With HISS, we obtain for N on O's site in monoclinic HfO2 (P21/c) (on the O site with 3 Hf neighbours at a mean 2.08 Å, net spin 0 μB at charge +3 and 1 μB at charge +2, in a metastable form at charge +3) (remark: one charge is never the lowest (negative U); a lower electronic state was found; such values missed their lab check) a relaxation energy in charge state +3, from the equilibrium geometry of charge state +2 of 1.45 eV, a Huang–Rhys S of the final charge state +3 after a vertical transition at the geometry of charge state +2 of 39, an effective mode energy in charge state +3, one-dimensional +3/+2 configuration coordinate of 33 meV, a relaxation energy in charge state +2, from the equilibrium geometry of charge state +3 of 1.64 eV, a Huang–Rhys S of the final charge state +2 after a vertical transition at the geometry of charge state +3 of 41 and an effective mode energy in charge state +2, one-dimensional +3/+2 configuration coordinate of 36 meV.